Simulation summary

RPBE gives rock-salt MgS [Fm-3m] (+2% biaxial strain in the (001) plane, other dimensions held) an electron effective mass m* of 0.36 m0.